Simulation summary

In3CrNi2O6 [C2/m]
functional: r²SCAN+rVV10
formation energy: -1.35 eV/atom

NaMgAsO4 [I-4]
functional: DFT (LDA)
formation energy: -2.11 eV/atom

MgS [F-43m]
functional: SCAN+rVV10
formation energy: -1.69 eV/atom
measured: MgS (Fm-3m): formation enthalpy = -346 kJ/mol, or -1.793 eV/atom (298.15 K)

K2Au2Se3S [Amm2]
functional: optB88-vdW
remark: doubtful: it includes the strain energy of another functional's geometry
formation energy: -0.64 eV/atom